1. MgIr2Sn2 (P-3m1, No. 164), -1.5% biaxial strain in the (11-20) plane: PET-OMat-S (machine-learned potential) energy relative to the unstrained cell 6.133 meV/atom, mean in-plane stress, positive in tension -3.436 GPa
2. Mg3ZnO4 (P4/mmm), -4.5% uniaxial strain along [100], other dimensions held: rigid-ion Morse (force field) energy relative to the unstrained cell 20.80 meV/atom, uniaxial stress, positive in tension -16.63 GPa
3. SiC (silicon carbide) (P-6m2, No. 187), -0.5% uniaxial strain along [11-20]: vdW-DF3-opt1 energy relative to the unstrained cell 0.531 meV/atom, uniaxial stress, positive in tension -2.342 GPa
4. CaCdAsH (P63mc, No. 186), +1.5% uniaxial strain along [11-20], other dimensions held: r2SCAN energy relative to the unstrained cell 1.393 meV/atom, uniaxial stress, positive in tension 1.453 GPa
5. InGaAl2P4 (Cm), -1.5% biaxial strain in the (001) plane: PBEsol energy relative to the unstrained cell 4.337 meV/atom, mean in-plane stress, positive in tension -2.181 GPa
6. CN (Pnnm), -4.5% biaxial strain in the (010) plane: PET-OMat-S (machine-learned potential) energy relative to the unstrained cell 78.77 meV/atom, mean in-plane stress, positive in tension -46.79 GPa
7. Sc2S3 (scandium(III) sulfide) (C2/m, No. 12), -2.25% uniaxial strain along [010]: PET-OMat-S (machine-learned potential) energy relative to the unstrained cell 3.648 meV/atom, uniaxial stress, positive in tension -2.467 GPa
8. CdZn2STe2 (I-4m2, No. 119), +3% uniaxial strain along [001]: r2SCAN energy relative to the unstrained cell 3.043 meV/atom, uniaxial stress, positive in tension 1.236 GPa
9. NbRhGe (F-43m, No. 216), +1% uniaxial strain along [110]: LDA energy relative to the unstrained cell 1.106 meV/atom, uniaxial stress, positive in tension 2.174 GPa
10. YScAu2Ge2 (P3m1, No. 156), +1.6% biaxial strain in the (0001) plane: PBEsol energy relative to the unstrained cell 7.527 meV/atom, mean in-plane stress, positive in tension 3.836 GPa
11. chalcopyrite-type zinc germanium phosphide, -1.5% biaxial strain in the (001) plane: PBEsol energy relative to the unstrained cell 3.846 meV/atom, mean in-plane stress, positive in tension -2.127 GPa
12. MgSnN2 (magnesium tin nitride) (I-42d, No. 122), +1% uniaxial strain along [100]: r2SCAN energy relative to the unstrained cell 0.380 meV/atom, uniaxial stress, positive in tension 0.972 GPa
13. ε-Au3In, -2% uniaxial strain along [001]: PBEsol (remark: doubtful) energy relative to the unstrained cell 1.974 meV/atom
14. beta-HgS (F-43m), -1% uniaxial strain along [001]: PBEsol+D3 energy relative to the unstrained cell 0.014 meV/atom, uniaxial stress, positive in tension -0.025 GPa
15. MgZn3S2Te2 (C2, No. 5), +0.8% uniaxial strain along [100]: PBEsol energy relative to the unstrained cell 0.257 meV/atom, uniaxial stress, positive in tension 0.428 GPa
16. Hf3N4 (hafnium(IV) nitride) (C2/m, No. 12), -1.5% biaxial strain in the (001) plane: LDA energy relative to the unstrained cell 7.937 meV/atom, mean in-plane stress, positive in tension -6.862 GPa
17. MgZnO2 (P4/mmm, No. 123), -1% uniaxial strain along [110]: rigid-ion Morse (force field) energy relative to the unstrained cell 0.745 meV/atom, uniaxial stress, positive in tension -2.622 GPa
18. GaB2N2P (I-4m2, No. 119), -1% biaxial strain in the (110) plane: r2SCAN energy relative to the unstrained cell 2.885 meV/atom, mean in-plane stress, positive in tension -4.619 GPa
19. Be3MgSeTe3 (R3m), -2.4% uniaxial strain along [0001], other dimensions held: r2SCAN energy relative to the unstrained cell 5.572 meV/atom, uniaxial stress, positive in tension -3.192 GPa
20. tetragonal strontium hafnate, +2% biaxial strain in the (001) plane: optB88-vdW energy relative to the unstrained cell 9.728 meV/atom, mean in-plane stress, positive in tension 5.804 GPa
21. Ba2LaTaO6 (R-3), -1% biaxial strain in the (0001) plane: PET-OMat-S (machine-learned potential) energy relative to the unstrained cell 2.099 meV/atom, mean in-plane stress, positive in tension -2.004 GPa
22. orthorhombic yttrium indium oxide, +1.6% biaxial strain in the (010) plane, other dimensions held: PBEsol energy relative to the unstrained cell 8.140 meV/atom, mean in-plane stress, positive in tension 6.100 GPa
23. CsZnTlF4 (I4mm, No. 107), +3% uniaxial strain along [001], other dimensions held: PBEsol energy relative to the unstrained cell 1.018 meV/atom, uniaxial stress, positive in tension 1.021 GPa
24. Zn4InGaO7 (P63/mmc), -1.2% biaxial strain in the (11-20) plane: SevenNet-0 (machine-learned potential) energy relative to the unstrained cell 2.190 meV/atom, mean in-plane stress, positive in tension -2.347 GPa
25. CaBi (P63/mmc, No. 194), +0.8% biaxial strain in the (0001) plane: PBEsol (remark: doubtful) energy relative to the unstrained cell 1.110 meV/atom
26. Mg3Zn2Se5 (I-4m2, No. 119), +2% uniaxial strain along [110]: TM energy relative to the unstrained cell 0.951 meV/atom, uniaxial stress, positive in tension 0.674 GPa
27. brownmillerite-type Sr2In2O5, -0.8% uniaxial strain along [100]: PET-MAD-S 1.6 (machine-learned potential) energy relative to the unstrained cell 0.326 meV/atom, uniaxial stress, positive in tension -0.841 GPa
28. InGaZnO4 (IGZO) (R3m, No. 160), +1% biaxial strain in the (10-10) plane: SOGGA11 energy relative to the unstrained cell 1.090 meV/atom, mean in-plane stress, positive in tension 1.894 GPa
29. Mg5Se2Te3 (I-4m2, No. 119), -1.6% uniaxial strain along [001]: PBEsol energy relative to the unstrained cell 0.399 meV/atom, uniaxial stress, positive in tension -0.256 GPa
30. K2HfCl2I4 (C2/m, No. 12), +2.4% uniaxial strain along [001], other dimensions held: PBEsol energy relative to the unstrained cell 1.451 meV/atom, uniaxial stress, positive in tension 0.508 GPa
31. Ir3In2Al (P4/mmm, No. 123), +2.4% biaxial strain in the (001) plane: PET-OMat-S (machine-learned potential) energy relative to the unstrained cell 11.04 meV/atom, mean in-plane stress, positive in tension 4.510 GPa
32. TaRhCo (P63/mmc, No. 194), +3% biaxial strain in the (0001) plane, other dimensions held: MACE-MPA-0 (machine-learned potential) energy relative to the unstrained cell 46.92 meV/atom, mean in-plane stress, positive in tension 16.31 GPa